DFT results

scission of surface-bound HCOOH into surface-bound HCO and OH on Ru(0001) predosed with O to 9.8 atoms/nm², in-plane cell area 1.02 nm² by optB88-vdW//rev-vdW-DF2 (remark: the same calculation in rev-vdW-DF2 missed its lab check on clean surfaces' barriers; the barrier may be too high, as the path starts above the reactants' lowest state; the layer rearranges into a higher form than its reference, and a lower one may exist) => activation barrier from the adsorbed reactant 0.87 eV, reverse activation barrier from the separately adsorbed products 0.25 eV, energy of the transition state less that on the clean surface, both relative to the gas 0.51 eV
reaction MoCp(CO)2(NO)* → Mo(cyclo[CCHCHCHCH])(CO)2(NO)* + H* on Mo(321) precovered with 1.8 (Cp) per nm², in-plane cell area 1.67 nm² by r2SCAN+rVV10//rev-vdW-DF2 (remark: the same calculation in rev-vdW-DF2 missed its lab check on clean surfaces' barriers; an adsorbed state may be short-lived) => activation barrier from the adsorbed reactant 1.03 eV